Computed values

According to PBE, Eu4ClF7 in P-43m (remark: doubtful: it includes the strain energy of another functional's geometry) has a mixing energy relative to EuF2 and EuCl2 in the Fm-3m structure of 69.19 meV atom⁻¹.